Calculated properties

HF-induced Si-Cl cleavage in Si(SiH₃)₃-Cl (halogen-etched Si cluster model, aqueous), microsolvated by 3 extra waters, 1 mol/L etchant, associative route
functional: DLPNO-CCSD(T)/CBS//B3LYP-D4 plus ωB97M-V/SMD solvation
remark: this method missed its lab check; no saddle was found, so a constrained structure stands in for it
Gibbs energy of the second transition state relative to the separated reactants (Si-Cl breaks, 25 °C): 24.6 kJ/mol

acidic hydrolytic cleavage of the Ge-Ge linkage in the Ge cluster model GeH(GeH₃)₂-GeH₃ with aqueous H₃O⁺, microsolvated by 3 additional H2O, c(etchant) = 1 mol/L, dissociative path
functional: ωB97M-V/C-PCM//B3LYP-D4
remark: this method missed its lab check; no saddle was found, so a constrained structure stands in for it
Gibbs energy of the second transition state relative to the separated reactants (Ge-O forms, 25 °C): 182.3 kJ/mol